DFT results

monoclinic HfO2 in P21/c, Si on Hf's site next to interstitial O, charge -2, at a 3-fold site of O, C1 symmetry / PBEsol at r2SCAN's lattice / mean Si–O distance (defect Si to 4 O neighbours) 1.675 Å / mean O–Hf distance (defect O to 2 Hf neighbours) 2.059 Å
monoclinic ZnGaInO4 in No. 10, nearest-neighbor Si_Ga–O_i pair, Ga/Zn row ordering, q = -1, point group C1 / r2SCAN meta-GGA / mean Si–O distance (defect Si to 4 O neighbours) 1.692 Å / 2nd-shortest O-Si bond distance at the defect site 1.695 Å / total spin magnetic moment 0 Bohr magnetons